[DFT-PBEsol] NaLiTi2S4 (space group P21/m), 2 + 2 superlattice: density of states within about 0.4 eV of the Fermi level = 0.445 states/eV per atom